Computed values

NiAu5In4 (C2/m), (110) surface, 11.8 Å film; DFT-PBEsol; work function 4.4 eV
InFeB2O6 (R-3), Al substitutional on In (Al_In), 1 in 4; DFT-r2SCAN (remark: not the ground state); lattice constant a 4.694 Å; lattice constant c 14.82 Å; mean distance between the dopant and its 6 nearest neighbours 1.975 Å; relative change in mean atomic volume -3.085 %
In2Sn7 intermetallic (P-31m), (10-11)-oriented surface, 8.5 Å film; DFT-HSE06; work function 3.9 eV
Na2Lu2SO3 (C2); DFT-HSE06 (remark: doubtful: the cell's symmetry or starting geometry may have kept it from a lower structure); ΔH_mix relative to NaLuO2 (I41/amd) and NaLuS2 (I41/amd) 166.3 meV/atom